| Compound | System | Method | Remark | Result |
|---|---|---|---|---|
| α-Al2O3 | complex formed by a substitutional C impurity at the Al site and a substitutional Zn impurity at the Al site, charge -1, spin 1/2, about C1 symmetry, nucleus: O with 1 C at 1.39 Å and 3 Al at 1.95 to 2.22 Å, 1.39 Å from the atom with the most spin | hybrid DFT (HSE06) | - | net p-electron spin within the atom's projector augmented-wave sphere 0.044 electrons |
| cleavage of the Si–O bond by aqueous OH⁻ in the SiF3-OSi(OH)3 cluster model of SiO2 | 1 M etchant, 6 more waters treated explicitly, associative channel | ωB97M-V/SMD//B3LYP-D4 | this method missed its lab check | Int3 adduct free energy vs. free reactants (25 °C) -69.7 kJ mol⁻¹; G(INT4, adduct) − G(separated reactants) at 25 °C -34.9 kJ mol⁻¹; free energy of intermediate 5 (adduct) at 25 °C with respect to the separated reactants -49.9 kJ mol⁻¹; product-complex free energy at 25 °C, referenced to the free reactants -80.1 kJ mol⁻¹ |
| first TS on the Si–N cleavage pathway for attack of HF together with H3O⁺ on the SiBN model cluster SiF3-NHBH2 in water | 3 further explicit waters, etchant at 1 mol/L, its parts already together, associative path; at this point: Si-F forms and H transfer | ωB97M-V/SMD//B3LYP-D4 | - | WBI(Si–N_leaving) 0.75; intrinsic atomic orbital partial charge on the central silicon atom 2.06 e; intrinsic atomic orbital (IAO) charge of the departing nitrogen -0.98 e; Wiberg bond index (WBI) for the incipient Si–F bond 0.17 |
| α-AlF3(01-12) with a single AlF3 ad-unit | reaction Al(THF)* + THF(g) → Al(THF)2* at the added Al atom (originally bonded to 5 F), simulation cell with a 1.92 nm² cross-section parallel to the surface | r2SCAN+rVV10 | not checked against measurements; a state may be metastable | ligand-uptake reaction energy -1.63 eV |